Simulation summary

Task: estimate the TM result for Au3Cu3Pt2 (P2/m, No. 10) (P2/m order with 53% unlike pairs) (remark: doubtful: it includes the strain energy of another functional's geometry).
Answer: energy relative to the P2/m ordering with 67% unlike pairs 49.02 meV/atom